cubic Cl3CsHg [Pm-3m, cubic] | r2SCAN+rVV10 | formation energy -1.50 eV/atom
AsB5Ni12 [Immm, orthorhombic] | r²SCAN | nearest neighbours (B–B) 1.79 Å | nearest neighbours (Ni–B) 1.98 Å | nearest neighbours (Ni–As) 2.38 Å
HoPtSi [Pnma, orthorhombic] | r²SCAN | elastic constant (C44) 93.1 GPa | elastic constant (C55) 75.5 GPa | elastic constant (C66) 55.5 GPa
As2La4PSb [P2/m, monoclinic] | HSE | theoretical band gap with spin-orbit coupling 0.00 eV
CrMnO8P2 [P21/m, monoclinic] | r2SCAN+U | bulk modulus 75 GPa
Ag3Sr2Zn2 [C2/m, monoclinic] | r²SCAN | unscreened plasma energy of free electrons 4.69 eV | least unscreened plasma energy over polarisations 3.74 eV | lowest plasmon 8.54 eV | plasmonic quality −ε1/ε2 at 633 nm 0.92 | sunlight absorbed by an opaque piece 32 % | daylight through a 10 nm film 40 %
C20H20Cl14Hg3N4 [P-1, triclinic] | r2SCAN+rVV10 | theoretical least direct gap with spin-orbit coupling 3.11 eV
Ca2IrLi2O6 [C2/m, monoclinic] | r²SCAN | net magnetic moment 0.00 μB/atom
Y2BiRuO8 [Cmmm] | r²SCAN | electron density of states mass 7.5 m_e | effective density of conduction states at 300 K 5.2e+20 per cm³ | distance to the next conduction band of its spin 0.38 eV | hole mass 39 m_e | hole density of states mass 22 m_e | effective density of valence states at 300 K 2.5e+21 per cm³
Nb2NiRh [P4/mmm, tetragonal] | r²SCAN | mean Bader basin volume (Nb) 13.8 Å³ | mean Bader basin volume (Ni) 13.7 Å³ | mean Bader basin volume (Rh) 18.0 Å³
KZn2(HPO4)(PO4) [P-1] | r2SCAN shifted to the HSE06 gap | refractive index at 589 nm (at 38° from c) 1.53 | refractive index at 589 nm (at 29° from a) 1.54 | refractive index at 589 nm (at 40° from b) 1.55
Ba8Bi4O17 [Cm, monoclinic] | r²SCAN | theoretical least direct gap 1.31 eV | theoretical band gap with spin-orbit coupling 1.29 eV
BaPtZnSn2 [P4/nmm] | r²SCAN | absorption of a small sphere in water (400 to 700 nm) 19 μm²/μm³ | absorption of a small sphere in water (700 to 1350 nm) 7.3 μm²/μm³
Ag3CoF6 [Immm, orthorhombic] | r2SCAN+U | mean Bader charge (Ag) 0.84 e | mean Bader charge (Co) 1.73 e | mean Bader charge (F) -0.71 e
PdAg2Zn4 [P2/m] | r²SCAN | interband ε2 (3 eV) 8.2 | interband ε2 (5 eV) 4.2
H2Na2Ni3O10P2 [C2/m, monoclinic] | r2SCAN+U | shear modulus 44.1 GPa | Young's modulus 115 GPa | Poisson ratio 0.30 | density 3.82 g/cm³ | hydrostatic bulk modulus 96.0 GPa | universal anisotropy index 0.73
Ba4NaOP3 [I4/mcm, tetragonal] | r2SCAN+rVV10 | volume 28.0 Å³/atom
BaO4Pb3 [P-62c, hexagonal] | r2SCAN shifted to the HSE06 gap | onset of direct absorption at 1 per μm 2.95 eV | theoretical onset above band gap 0.03 eV | onset of direct absorption at 10 per μm 3.98 eV | direct absorption at 589 nm 0.00 per μm | efficiency of an ideal solar cell 0.5 μm thick by direct absorption 5.0 %
B3Ir2 [P63/mmc, hexagonal] | r²SCAN | plasma frequency 4.70 eV | rms Fermi velocity 6.41 ×10⁵ m/s | resistivity times mean free path 14.8 ×10⁻¹⁶ Ω m² | lowest plasma frequency 2.16 eV | highest plasma frequency 5.55 eV | resistivity times mean free path along best axis 10.7 ×10⁻¹⁶ Ω m²
AgInPtZr [F-43m, cubic] | r²SCAN | reflectance (450 nm) 46 % | reflectance (550 nm) 44 % | reflectance (633 nm) 47 % | reflectance (650 nm) 48 %
La2NpS5 [Pnma, orthorhombic] | r²SCAN | electrons per atom (filled shells, La 5d) 1.7 | electrons per atom (filled shells, La 4f) 0.2 | band centre from the valence band top (filled shells, La 4f) -1.68 eV | electrons per atom (filled shells, Np 6d) 2.3 | electrons per atom (filled shells, Np 5f) 3.9 | band centre from the valence band top (filled shells, Np 5f) -0.70 eV
Hf2Ni2Pd2Sb4Zr [Pm, monoclinic] | HSE | theoretical band gap with spin-orbit coupling 0.00 eV
MnSc2Si2 [P4/mbm, tetragonal] | r²SCAN | formation energy -0.73 eV/atom
AlCaSi2 [Pnma, orthorhombic] | r²SCAN | resistivity times mean free path along worst axis 32.0 ×10⁻¹⁶ Ω m²
InSc6Sn [P4/mmm, tetragonal] | r²SCAN | elastic constant (C11) 103 GPa | elastic constant (C12) 50.6 GPa | elastic constant (C13) 48.5 GPa | elastic constant (C33) 106 GPa | elastic constant (C44) 55.0 GPa | elastic constant (C66) 54.6 GPa
Cl2H6N2Ni [C2/m, monoclinic] | r2SCAN+U+rVV10 | shear modulus 13.8 GPa | Young's modulus 35.4 GPa | Poisson ratio 0.28 | density 2.39 g/cm³ | hydrostatic bulk modulus 26.2 GPa | universal anisotropy index 1.2
Cs2CrBr2Cl4 [Fmmm] | r2SCAN+U+rVV10 | mean Bader basin volume (Cs) 34.7 Å³ | mean Bader basin volume (Cr) 9.2 Å³ | mean Bader basin volume (Br) 34.2 Å³ | mean Bader basin volume (Cl) 29.4 Å³
Ti2AgN [Cmcm] | r²SCAN | formation energy -1.03 eV/atom
Pt3SbSn2 [Cmcm, orthorhombic] | r²SCAN | shear modulus 45.4 GPa | Young's modulus 123 GPa | Poisson ratio 0.36 | density 12.8 g/cm³ | hydrostatic bulk modulus 143 GPa | universal anisotropy index 0.88
La8Pt5Rh [I-4, tetragonal] | r²SCAN | states at the Fermi level 1.05 per eV per atom
GePtZr2 [P21/m, monoclinic] | r²SCAN | mean interband ε2 from 800 to 2500 nm 30
Rb3TlNp2Se6 [C2/m] | r2SCAN+rVV10 | volume 32.3 Å³/atom